Crystal; Symmetry; Case; Method; Remark; Effective mass of electrons [m₀]; measured
tetragonal ordered Ba0.5Ca0.5HfO3; I-42m, tetragonal; -; DFT (r2SCAN); -; 0.97; -
orthorhombic ordered Ba1.5Sr0.5ZrO4; Amm2, orthorhombic; +3% uniaxial strain along [001], other dimensions held; DFT (r2SCAN); doubtful; 0.56; -
K2TaVO6; Amm2; -1.5% biaxial strain in the (001) plane; DFT (PBEsol); -; 0.73; -
trigonal PtK2C2; P-3m1, trigonal; +2% uniaxial strain along [11-20]; DFT (PBE); doubtful; 0.26; -
trigonal ordered K1.5Na0.5SeO3; P-3, trigonal; -; DFT (PBE); -; 1.36; -
boehmite (HAlO2); Cmc21, orthorhombic; +1.6% biaxial strain in the (010) plane; DFT (LDA); -; 0.42; -
matlockite-type SrFBr; -; -3% uniaxial strain along [110]; DFT (PBEsol); -; 0.33; -
SnSi3O8; P3; -; DFT (PBEsol); -; 0.75; -
tetragonal TiBaO3; I4/m, tetragonal; +2% biaxial strain in the (001) plane; DFT (r2SCAN); doubtful; 3.27; unstrained TiBaO3 (P4mm): electron mass = 6.5 m_e
tetragonal SnHfO4; I41/a, tetragonal; at 4 GPa; DFT (PBEsol); -; 0.38; -
monoclinic ordered Ga1.5Al0.5O3; Cm, monoclinic; -1.5% uniaxial strain along [001]; DFT (PBE); -; 0.28; -
rhombohedral SnHfZn2O6; R3, rhombohedral; -1.5% uniaxial strain along [0001]; DFT (PBE); -; 0.28; -
orthorhombic Cs2Te3; Cmc21, orthorhombic; +0.75% shear strain between [100] and [010]; DFT (PBEsol); -; 0.56; -
AlN; -; -; revPBE+D3; -; 0.31; -
monoclinic GeSi2O6; C2, monoclinic; -3% uniaxial strain along [100]; DFT (PBE); -; 0.54; -
monoclinic ordered ZnS0.6Se0.4; Cm, monoclinic; +2% uniaxial strain along [001]; DFT (LDA); -; 0.12; -